Task: estimate the PET-OMat-S (machine-learned potential) result for tetragonal cesium lead bromide(100) surface (space group I4/mcm, #140) (16.6 Å thick).
Answer: surface formation energy 0.09 J m-2

Q: What does DFT (PBEsol) give for rhombohedral In5N2P3(11-20) surface (space group R3m, #160) (3.9 Å thick)?
A: The surface formation energy is 0.48 J m-2.

Task: estimate the rev-vdW-DF2 result for C11b tungsten disilicide(001) surface (3.9 Å thick) (remark: doubtful: it includes the strain energy of another functional's geometry).
Answer: surface formation energy 2.60 J m-2

Task: estimate the DFT-LDA result for the (11-20) surface of PbHgS2 (space group R3m) (8.2 Å film) (remark: doubtful: it includes the strain energy of another functional's geometry).
Answer: surface formation energy 0.31 J m-2